DFT results

crystal	system	theory	remark	s-projected atomic spin population (PAW sphere) [electrons]	p-orbital spin population in the atom's PAW sphere [electrons]	spin-up minus spin-down d occupation in the atom's PAW sphere [electrons]
low-density amorphous InGaZnO₄ (5.24 g/cm³)	In atom (neighbours O at 2.06, 2.06, 2.21, 2.23 and 2.23 Å; nearest metal Zn at 3.14 Å; 5.02 Å from the defect) at an O vacancy (charge +1; the missing O was bonded to 2 Ga and 1 Zn; nearest metals Ga at 1.6 Å, Ga at 1.8 Å, Zn at 2.0 Å, Zn at 3.1 Å and Ga at 3.7 Å)	LAK on r2SCAN geometries	a learned potential made the glass; this form is never the stable one in HSE06	0.001	0.002	0.001